First-principles data

Compound & Space group & Functional & Result & experiment \\
\hline
CsSbTe2 & R3m & r2SCAN+rVV10 & formation energy from the elements -0.62 eV/atom & - \\
CaGeN$_{2}$ & Pna2$_{1}$ & HSE06 & theoretical E$_{gap}$ 4.24 eV & - \\
GeOS & Cmc2$_{1}$ & derived from perturbation theory for the dielectric response (r2SCAN) & in-plane birefringence 0.433 & - \\
sodium tetrafluoroaurate & I4$_{1}$/a & HSE06 & theoretical E$_{gap}$ 4.71 eV & - \\
Hf$_{2}$LaKO$_{6}$ & Cm & r2SCAN & net spin moment 0.00 μB/atom & - \\
Bi$_{2}$AcNaTe & P4/nmm & r2SCAN & minimum plasma frequency over polarization directions 1.15 eV & - \\
nitronium nitrate (dinitrogen pentoxide) & P6$_{3}$/mmc & r2SCAN+rVV10 & formation energy from the elements -0.18 eV/atom & formation enthalpy = -43.1 kJ/mol (solid, 298 K) \\
Li2PbSn2 & I4/mmm & r2SCAN+rVV10 & theoretical E$_{gap}$ 0.00 eV & - \\
Hf2Hg & I4/mmm & r2SCAN & line resistivity at 8 nm linewidth and 300 K (square cross-section, r2SCAN) 57.0 μΩ-cm & - \\
BeCuSi & F$\bar{4}$3m & r2SCAN & line resistivity at 8 nm linewidth and 300 K (square cross-section, r2SCAN) 16.4 μΩ-cm & - \\
SnTiZn$_{4}$O$_{8}$ & Pmc2$_{1}$ & PBE0 & theoretical E$_{gap}$ 4.15 eV & - \\
OsV$_{5}$Si$_{2}$ & P$\bar{4}$m2 & r2SCAN & frequency of the lowest-lying optical mode 175 cm-1; maximum phonon frequency ω$_{max}$ at the Gamma point (no NAC) 394 cm-1; root-mean-square vibrational frequency 276 cm-1 & - \\